Calculated properties

| formula | symmetry | case | theory | result | observed |
|---|---|---|---|---|---|
| Sb$_{3}$Te$_{5}$ | C2/m | - | r²SCAN+rVV10 | ρ$_{calc}$ 6.34 g/cm^3; decomposition energy ΔE$_{d}$ (compound minus competing phases) 6 meV atom⁻¹; atomisation energy per atom 2.73 eV/atom | - |
| BaCaTc$_{2}$O$_{6}$ | R3 | - | r²SCAN | ρ$_{calc}$ 6.23 g/cm^3; decomposition energy ΔE$_{d}$ (compound minus competing phases) 58 meV atom⁻¹; atomisation energy per atom 5.74 eV/atom | - |
| Si$_{3}$B$_{4}$ | P-1 | - | r²SCAN | ρ$_{calc}$ 2.44 g/cm^3; decomposition energy ΔE$_{d}$ (compound minus competing phases) 74 meV atom⁻¹; atomisation energy per atom 5.50 eV/atom; D(E$_{F}$) 0.05 per eV per atom | - |
| In$_{2}$SiSe$_{5}$ | C222$_{1}$ | - | r²SCAN+rVV10 | ρ$_{calc}$ 4.87 g/cm^3; decomposition energy ΔE$_{d}$ (compound minus competing phases) 20 meV atom⁻¹; atomisation energy per atom 3.54 eV/atom | - |
| NiInGe | Cmce | - | r²SCAN | ρ$_{calc}$ 8.05 g/cm^3; decomposition energy ΔE$_{d}$ (compound minus competing phases) 36 meV atom⁻¹; atomisation energy per atom 3.80 eV/atom; D(E$_{F}$) 0.33 per eV per atom | - |
| Co$_{3}$Pt | Pmmn | - | r²SCAN | ρ$_{calc}$ 12.87 g/cm^3; decomposition energy ΔE$_{d}$ (compound minus competing phases) 21 meV atom⁻¹; atomisation energy per atom 5.06 eV/atom; D(E$_{F}$) 0.51 per eV per atom | - |
| Te$_{2}$O$_{4}$I | P-1 | - | r²SCAN+rVV10 | ρ$_{calc}$ 4.65 g/cm^3; decomposition energy ΔE$_{d}$ (compound minus competing phases) 51 meV atom⁻¹; atomisation energy per atom 3.46 eV/atom | - |
| SrRhAl | Cmcm | - | r²SCAN | ρ$_{calc}$ 5.50 g/cm^3; decomposition energy ΔE$_{d}$ (compound minus competing phases) 175 meV atom⁻¹; atomisation energy per atom 4.21 eV/atom; D(E$_{F}$) 0.47 per eV per atom | - |
| orthorhombic CoTe$_{2}$ | - | - | r²SCAN+rVV10 | ρ$_{calc}$ 7.90 g/cm^3; atomisation energy per atom 3.53 eV/atom; D(E$_{F}$) 0.256 per eV per atom | density = 8 g/cm³ (marcasite, from X-ray cell), cohesive energy = 3.1 eV per atom (marcasite, atomization enthalpy at 298 K, emf cell) |
| Fe$_{3}$NiB$_{2}$ | Fmm2 | - | r²SCAN | ρ$_{calc}$ 7.62 g/cm^3; atomisation energy per atom 5.41 eV/atom; D(E$_{F}$) 0.365 per eV per atom | - |
| RbF | I4$_{1}$/amd | - | r²SCAN+rVV10 | ρ$_{calc}$ 4.04 g/cm^3; decomposition energy ΔE$_{d}$ (compound minus competing phases) 71 meV atom⁻¹; atomisation energy per atom 3.70 eV/atom | RbF (Fm-3m): cohesive energy = 169.8 kcal/mol, or 3.682 eV per atom; RbF (NaCl structure, Fm-3m): density = 3.844 g/cm³ (298 K, X-ray density, X-ray diffraction) |
| YSn2TaN4 | P1 | - | r²SCAN+rVV10 | ρ$_{calc}$ 6.70 g/cm^3; decomposition energy ΔE$_{d}$ (compound minus competing phases) 98 meV atom⁻¹; atomisation energy per atom 5.73 eV/atom; D(E$_{F}$) 0.17 per eV per atom | - |
| ScNbO4 | Pnc2 | - | r²SCAN+U | ρ$_{calc}$ 4.78 g/cm^3 | - |
| ZnO$_{2}$ | Pa-3 | - | r²SCAN+U | ρ$_{calc}$ 5.59 g/cm^3 | density = 5.5 g/cm³ (298 K) |
| Fe$_{7}$Al$_{8}$ | Cmmm | - | r²SCAN | ρ$_{calc}$ 5.12 g/cm^3; decomposition energy ΔE$_{d}$ (compound minus competing phases) 59 meV atom⁻¹; atomisation energy per atom 4.28 eV/atom; D(E$_{F}$) 0.54 per eV per atom | - |
| GaSb$_{3}$O$_{6}$ | P6$_{3}$/mcm | - | r²SCAN+rVV10 | ρ$_{calc}$ 4.52 g/cm^3; decomposition energy ΔE$_{d}$ (compound minus competing phases) 224 meV atom⁻¹; atomisation energy per atom 4.25 eV/atom | - |
| CaCuMn2Tc4O12 | Immm | - | r²SCAN+U | ρ$_{calc}$ 6.06 g/cm^3; decomposition energy ΔE$_{d}$ (compound minus competing phases) 37 meV atom⁻¹ | - |
| Cr$_{2}$Ru$_{2}$O$_{11}$ | R-3m | - | r²SCAN+U+rVV10 | ρ$_{calc}$ 4.06 g/cm^3 | - |
| TaC | P63/mmc | no spin | r²SCAN | ρ$_{calc}$ 14.44 g/cm^3; atomisation energy per atom 8.45 eV/atom; D(E$_{F}$) 0.332 per eV per atom | TaC (Fm-3m): cohesive energy = 8.48 eV per atom; TaC (fcc, Fm-3m): density = 14.5 g/cm³ |
| Y$_{2}$Cu$_{2}$O$_{5}$ | Pna2$_{1}$ | - | r²SCAN+U | ρ$_{calc}$ 5.42 g/cm^3; decomposition energy ΔE$_{d}$ (compound minus competing phases) 20 meV atom⁻¹ | - |
| NaLiHgGe | P-1 | - | r²SCAN+rVV10 | ρ$_{calc}$ 5.18 g/cm^3; decomposition energy ΔE$_{d}$ (compound minus competing phases) 97 meV atom⁻¹; atomisation energy per atom 2.08 eV/atom; D(E$_{F}$) 0.09 per eV per atom | - |
| Cu$_{3}$FeRh$_{4}$O$_{9}$ | P-6m2 | - | r²SCAN+U+rVV10 | ρ$_{calc}$ 6.83 g/cm^3; decomposition energy ΔE$_{d}$ (compound minus competing phases) 29 meV atom⁻¹ | - |
| LaSc$_{2}$Ge$_{3}$ | Cm | - | r²SCAN | ρ$_{calc}$ 5.64 g/cm^3; decomposition energy ΔE$_{d}$ (compound minus competing phases) 87 meV atom⁻¹; atomisation energy per atom 4.77 eV/atom; D(E$_{F}$) 0.47 per eV per atom | - |
| MgNi4S5 | I-4 | - | r²SCAN+rVV10 | ρ$_{calc}$ 3.99 g/cm^3; decomposition energy ΔE$_{d}$ (compound minus competing phases) 140 meV atom⁻¹; atomisation energy per atom 4.29 eV/atom | - |
| CuWNO$_{6}$ | P1 | - | r²SCAN+rVV10 | ρ$_{calc}$ 5.74 g/cm^3; decomposition energy ΔE$_{d}$ (compound minus competing phases) 70 meV atom⁻¹; atomisation energy per atom 5.07 eV/atom | - |
| Bi$_{3}$NbO$_{5}$ | Pmn2$_{1}$ | - | r²SCAN+rVV10 | ρ$_{calc}$ 8.51 g/cm^3; decomposition energy ΔE$_{d}$ (compound minus competing phases) 77 meV atom⁻¹; atomisation energy per atom 4.93 eV/atom; D(E$_{F}$) 0.10 per eV per atom | - |
| LiMg$_{8}$Mn$_{2}$ScV$_{3}$O$_{15}$ | P1 | - | r²SCAN+U | ρ$_{calc}$ 4.26 g/cm^3; decomposition energy ΔE$_{d}$ (compound minus competing phases) 33 meV atom⁻¹ | - |
| ZrMnP$_{2}$S | I4/mmm | - | r²SCAN+rVV10 | ρ$_{calc}$ 4.65 g/cm^3; decomposition energy ΔE$_{d}$ (compound minus competing phases) 154 meV atom⁻¹; atomisation energy per atom 4.91 eV/atom; D(E$_{F}$) 0.22 per eV per atom | - |
| Ba$_{3}$Sr$_{5}$Si$_{16}$ | Pm | - | r²SCAN | ρ$_{calc}$ 3.32 g/cm^3; decomposition energy ΔE$_{d}$ (compound minus competing phases) 12 meV atom⁻¹; atomisation energy per atom 4.16 eV/atom | - |
| Lu$_{2}$MoO$_{5}$ | C2/m | - | r²SCAN | ρ$_{calc}$ 8.61 g/cm^3; decomposition energy ΔE$_{d}$ (compound minus competing phases) 44 meV atom⁻¹; atomisation energy per atom 6.75 eV/atom | - |
| rock-salt SnSe | Fm-3m | - | r²SCAN+rVV10 | ρ$_{calc}$ 6.13 g/cm^3; decomposition energy ΔE$_{d}$ (compound minus competing phases) 40 meV atom⁻¹; atomisation energy per atom 3.52 eV/atom; D(E$_{F}$) 0.01 per eV per atom | SnSe (Pnma): density = 6.179 g/cm³ (273 K), cohesive energy = 619 kJ/mol, or 3.21 eV per atom (heats of formation) |
| CoO | P4$_{2}$/mnm | - | r²SCAN+U | ρ$_{calc}$ 4.97 g/cm^3; decomposition energy ΔE$_{d}$ (compound minus competing phases) 37 meV atom⁻¹ | CoO (cubic, Fm-3m): density = 6.45 g/cm³ (298 K) |